Calculated properties

At the DFT (PBEsol) level, the (0001) face of hcp copper (10.3 Å thick film) shows a D(E) averaged from about 0.2 eV below to about 0.2 eV above E_F of 0.357 states/eV per atom.
At the rev-vdW-DF2 level, hexagonal ordered Zr0.25Ti0.75 (No. 194) shows a D(E) averaged from about 0.2 eV below to about 0.2 eV above E_F of 1.145 states/eV per atom.
At the DFT (PBE) level, the (11-20) face of trigonal AlWRu (No. 156) (4.2 Å thick film) shows a D(E) averaged from about 0.2 eV below to about 0.2 eV above E_F of 0.987 states/eV per atom.
According to DFT (PBEsol), a sheet of 3R-NbSe2 (R3m) (1 layer) has a D(E) averaged from about 0.2 eV below to about 0.2 eV above E_F of 0.882 states/eV per atom.